compound; space group; functional; result; expt.
YSc2ZrN4; I4/mmm; r²SCAN; "mass per unit volume 5.48 g/cm³; cohesive energy (E_coh) 6.68 eV atom⁻¹; DOS at E_F 0.16 per eV per atom"; -
YIr2B2C; I4/mmm; r²SCAN; "mass per unit volume 11.22 g/cm³; energy relative to competing phases 61 meV per atom; cohesive energy (E_coh) 7.03 eV atom⁻¹; DOS at E_F 0.31 per eV per atom"; -
cobaltic fluoride (CoF3); C2/c; r²SCAN; "mass per unit volume 4.00 g/cm³; energy relative to competing phases -120 meV per atom; cohesive energy (E_coh) 4.00 eV atom⁻¹"; "CoF3 (R-3c): cohesive energy = 3.77 eV per atom (heats of formation); CoF3 (phase not stated): density = 3.88 g/cm³ (hexagonal crystals)"
lanthanum osmium germanide LaOsGe; P4/nmm; r²SCAN; "mass per unit volume 9.95 g/cm³; energy relative to competing phases 83 meV per atom; cohesive energy (E_coh) 5.86 eV atom⁻¹; DOS at E_F 0.80 per eV per atom"; -
gadolinium mercury selenide Gd2HgSe4; I-42d; r²SCAN; "mass per unit volume 6.84 g/cm³; energy relative to competing phases 46 meV per atom; cohesive energy (E_coh) 4.22 eV atom⁻¹"; -
HgB2O3F2; Cmc2_1; r²SCAN+rVV10; "mass per unit volume 6.26 g/cm³; energy relative to competing phases 4 meV per atom; cohesive energy (E_coh) 5.20 eV atom⁻¹"; -
silver(III) fluoride (AgF3); C2/c; r²SCAN; "mass per unit volume 4.73 g/cm³; energy relative to competing phases 16 meV per atom; cohesive energy (E_coh) 2.52 eV atom⁻¹"; -
gadolinium palladium oxide GdPd2O4; I4_1/a; r²SCAN; "mass per unit volume 8.53 g/cm³; cohesive energy (E_coh) 5.13 eV atom⁻¹; DOS at E_F 0.46 per eV per atom"; -
CoC4N3; R-3c; r²SCAN+rVV10; "mass per unit volume 2.93 g/cm³; energy relative to competing phases 576 meV per atom; cohesive energy (E_coh) 5.72 eV atom⁻¹"; -
KNiBrCl2; P4/mmm; r²SCAN+U+rVV10; "mass per unit volume 3.51 g/cm³; energy relative to competing phases 55 meV per atom"; -
Na3ScO2(N3)2; C2/m; r²SCAN; "mass per unit volume 2.63 g/cm³; energy relative to competing phases 36 meV per atom; cohesive energy (E_coh) 4.56 eV atom⁻¹"; -
cobalt niobium fluoride CoNbF6; P-1; r²SCAN+U; "mass per unit volume 3.99 g/cm³; energy relative to competing phases 39 meV per atom"; -
thallium indium iodide TlInI2; R-3m; r²SCAN+rVV10; "mass per unit volume 5.74 g/cm³; energy relative to competing phases 42 meV per atom; cohesive energy (E_coh) 2.56 eV atom⁻¹"; -
DyPtAuIn intermetallic; R-3m; GGA-PBE; "mass per unit volume 13.49 g/cm³; DOS at E_F 0.48 per eV per atom"; -
lanthanum iridium arsenide LaIrAs; I4_1md; r²SCAN; "mass per unit volume 10.14 g/cm³; energy relative to competing phases 56 meV per atom; cohesive energy (E_coh) 5.81 eV atom⁻¹; DOS at E_F 0.52 per eV per atom"; -
(NHCl2)(Cl2); P-1; r²SCAN+D4; "mass per unit volume 1.95 g/cm³; energy relative to competing phases 318 meV per atom"; -
FeThS3; Cmcm; r²SCAN+rVV10; "mass per unit volume 6.48 g/cm³; energy relative to competing phases 15 meV per atom; cohesive energy (E_coh) 5.70 eV atom⁻¹"; -
AgHgOBr; P2_1/c; r²SCAN+rVV10; "mass per unit volume 7.89 g/cm³; cohesive energy (E_coh) 2.45 eV atom⁻¹"; -
lithium manganese phosphide LiMnP; P4/nmm; r²SCAN+rVV10; "mass per unit volume 3.18 g/cm³; energy relative to competing phases -78 meV per atom; cohesive energy (E_coh) 3.63 eV atom⁻¹"; density = 3.05 g/cm³ (LiMnP type, measured density)
cobalt niobium oxide CoNbO4; I4_1md; r²SCAN; "mass per unit volume 5.85 g/cm³; energy relative to competing phases 68 meV per atom; cohesive energy (E_coh) 5.92 eV atom⁻¹"; -
potassium zinc telluride K2ZnTe2; Ibam; GGA-PBE; "mass per unit volume 3.60 g/cm³; energy relative to competing phases -45 meV per atom; cohesive energy (E_coh) 2.42 eV atom⁻¹"; -
NaTi2O4; I-4m2; r²SCAN; "mass per unit volume 3.96 g/cm³; energy relative to competing phases 178 meV per atom; cohesive energy (E_coh) 5.97 eV atom⁻¹; DOS at E_F 0.22 per eV per atom"; -
lithium gallium molybdenum oxide Li2GaMoO4; P2/c; r²SCAN+U; "mass per unit volume 5.39 g/cm³; energy relative to competing phases 28 meV per atom"; -
calcium platinum boride Ca2Pt9B5; Cm; r²SCAN; "mass per unit volume 12.85 g/cm³; cohesive energy (E_coh) 5.96 eV atom⁻¹; DOS at E_F 0.25 per eV per atom"; -